Q: What does DFT-r2SCAN give for NbTa$_{2}$Ge$_{4}$Si$_{2}$ [C222, #21]?
A: The density of states within about 0.2 eV of the Fermi level is 0.357 states/eV per atom.

Q: What does r2SCAN+rVV10 give for vulcanite CuTe [Pmmn]?
A: The density of states within about 0.4 eV of the Fermi level is 0.347 states/eV per atom.

Task: estimate the DFT-PBE result for a neutral Ru vacancy in RuNiAl2 [Fm-3m] (32-atom cell, from the pure elements) (remark: doubtful: it includes the strain energy of another functional's geometry).
Answer: defect formation energy 0.63 eV

Task: estimate the DFT-PBEsol result for CuAu-ordered Ga2SbAs [P-4m2].
Answer: shear modulus (Hill average) 35.40 GPa, Young's modulus (Hill average) 88.47 GPa, energy of mixing from GaAs and GaSb in the F-43m structure 31.21 meV/atom, Poisson's ratio (Hill average) 0.249, longitudinal speed of sound in a polycrystal 4.406 km/s and transverse speed of sound in a polycrystal 2.546 km/s

Task: estimate the PET-OMat-S (machine-learned potential) result for a (10$\bar{1}$0) slab of hafnium(III) nitride (HfN) [P6$_{3}$/mmc, #194] (film thickness 8.2 Å).
Answer: surface energy 1.53 J/m2

Task: estimate the SCAN result for a (001) slab of Ga$_{2}$Ge$_{2}$O$_{7}$ [C2/c, #15] (film thickness 13.9 Å).
Answer: electron affinity 4.62 eV

Q: What does DFT-PBEsol give for a (11$\bar{2}$0) slab of Ni$_{3}$Cr [P$\bar{6}$m2, #187] (film thickness 6.2 Å) (remark: doubtful)?
A: The mean distance to the nearest neighbour is 2.375 Å, the distance between the film's outermost nuclei is 5.102 Å and the shortest distance between two atoms is 2.338 Å.

Q: What does DFT-PBE give for a (010) slab of Hf$_{3}$CN$_{2}$ [Immm, #71] (film thickness 9.1 Å)?
A: The density of states within about 0.2 eV of the Fermi level is 0.220 states/eV per atom.